DFT results

At the r2SCAN-L level, lithium hexafluorohafnate (space group P-31m) shows a theoretical smallest direct gap of 7.866 eV.

According to r2SCANh, CdMgRb2As2 (space group P-4m2) has a theoretical smallest direct gap of 1.405 eV.

At the revPBE0 level, indium monoxide (space group I4/mmm) shows a theoretical smallest direct gap of 2.303 eV.

According to HSE06 hybrid DFT, SrBaS2O8 (space group R-3) has a theoretical smallest direct gap of 7.790 eV, a hole mass (harmonic mean over directions) of 2.406 m_e, a shear modulus (Hill average) of 21.17 GPa, a Young's modulus (Hill average) of 54.80 GPa, an elastic constant C11 of 75.90 GPa and an elastic constant C12 of 36.28 GPa.

According to DFT-LDA, ZrNaRb2OF5 (space group I4mm) has a theoretical smallest direct gap of 5.156 eV.

At the LC-ωPBE+SOC level, PtSr2TeO6 (space group C2/m) shows a theoretical smallest direct gap of 9.007 eV.

According to B3LYP, Mg3Cd2HgSe6 (space group P3m1) (on the lattice of Mg3Cd2HgS6) has a theoretical smallest direct gap of 2.196 eV.

According to HSE06 hybrid DFT, SrCu2SiS3Se (space group P1) has a theoretical smallest direct gap of 2.604 eV.

According to DFT-LDA, MgHgS2 (space group P-4m2) (at 4 GPa) has a theoretical smallest direct gap of 1.247 eV.

At the HSE06 hybrid DFT level, RbCa2Cl5 (space group Immm) shows a theoretical smallest direct gap of 6.149 eV.

According to r2SCANh, SnGeSe4 (space group C2) (-2% uniaxial strain along [100]) has a theoretical smallest direct gap of 2.432 eV, an energy relative to the unstrained cell of 0.513 meV/atom and a uniaxial stress, positive in tension of -0.283 GPa.

At the HSE06 hybrid DFT level, HgZn5S6 (space group P3m1) shows a theoretical smallest direct gap of 1.984 eV.